Computed values

| crystal | system | method | remark | result |
|---|---|---|---|---|
| 4H-SiC | Mo_Si, 1×10²⁰ cm⁻³ neutral defects on silicon k sites in 4H, 2 unpaired spins each | PBEsol (partly with r2SCAN force constants) + T-matrix and Boltzmann transport | the same calculation in r2SCAN missed its lab check; leaves out scattering by the defect's spin or reorientation; from a small supercell, whose images affect the defect strongly | mean inverse phonon lifetime at 2 THz from defect-induced force-constant changes alone 0.29 ns⁻¹; mean inverse phonon lifetime at 3 THz from defect-induced force-constant changes alone 1.9 ns⁻¹; mean inverse phonon lifetime at 4 THz from defect-induced force-constant changes alone 12 ns⁻¹; mean inverse phonon lifetime at 6 THz from defect-induced force-constant changes alone 94 ns⁻¹; mean inverse phonon lifetime at 8 THz from defect-induced force-constant changes alone 99 ns⁻¹; mean inverse phonon lifetime at 12 THz from defect-induced force-constant changes alone 53 ns⁻¹ |
| corundum-type Ga2O3 | P_Ga, net charge +2 per defect, number density 1 x 10^20/cm^3, scattering by free charge carriers excluded | PBEsol (partly with r2SCAN force constants) + T-matrix and Boltzmann transport | the same calculation in r2SCAN missed its lab check on dopants that give free carriers; the defect's scattering is probably a little low | mean inverse phonon lifetime at 1.5 THz from defect-induced force-constant changes alone 0.71 ns⁻¹; mean inverse phonon lifetime at 2 THz from defect-induced force-constant changes alone 3.1 ns⁻¹; mean inverse phonon lifetime at 3 THz from defect-induced force-constant changes alone 53 ns⁻¹; mean inverse phonon lifetime at 4 THz from defect-induced force-constant changes alone 71 ns⁻¹; mean inverse phonon lifetime at 6 THz from defect-induced force-constant changes alone 74 ns⁻¹; mean inverse phonon lifetime at 8 THz from defect-induced force-constant changes alone 100 ns⁻¹ |